DFT results

Crystal; Case; Functional; Remark; Result
otherwise clean Si(001)-(2×1) surface; reaction CH3* + H* → CH4(g) (recombinative desorption) at facing atoms of two dimer rows (Si-CH3 and Si-H), 2.36 nm² cell; rev-vdW-DF2//r2SCAN+rVV10; "r2SCAN+rVV10 missed its lab check on barriers; a bare dimer is flat rather than buckled in some state; a state with two lone dangling bonds may have a lower, spin-polarized form"; "activation barrier 2.62 eV; reverse barrier (from the adsorbed products) 1.27 eV"
a-SiO₂ slab with 4.1 surface OH per nm²; "reaction O-[C4H12NSi]* + Hf(OiPr)4 → O-Hf(OiPr)3* + [C4H12NSi]OiPr (Hf(OiPr)4 = tetraisopropoxohafnium) at a full inhibitor layer of bis(dimethylamino)dimethylsilane (bound by SiMe2(NMe2)2 + H* → SiC4H12N* + C2H7N; 2.1 per nm²), less one molecule per cell,, 1.45 nm² cell"; rev-vdW-DF2//r2SCAN+rVV10; "not checked against measurements; an unconfirmed saddle; crowded by its periodic images; one patch of a glass that a learned potential made; the reference layer relaxed to a lower form; the slab has a lower form"; activation barrier (from the adsorbed state) 1.76 eV